cubic ordered Hf₀.₅Zr₀.₅Mo₂ in F4̄3m, #216
functional: PET-OMat-S (machine-learned potential)
formation energy from the elements: -0.15 eV atom⁻¹

hexagonal V₂IrIn₃ in P6₃/mmc, #194
functional: GGA-PBE
a-axis length: 5.727 angstrom
lattice constant c: 8.220 angstrom